First-principles data

Within r²SCAN+rVV10, the reaction S-S + HF → S-F + H-S of one molecule with one S-S bond in GeS$_2$ with an amorphous structure (at one 2.02 Å bond picked for a low product and as typical, with the attacked S bonded to 1 S and 1 Ge, and the leaving S to 1 S and 1 Ge at an angle of 105° to the bond, with the molecule beside it, before it reacts) (remark: a learned potential made the glass) is found to have an internuclear distance r(S–S), attacked atom to leaving atom of 2.02 Å, an interatomic distance from the attacked S center to the F of the reacting molecule of 3.48 Å, a d(F_molecule–H_transferred) of 0.95 Å and a distance of the transferred hydrogen atom from the leaving sulfur atom of 5.19 Å.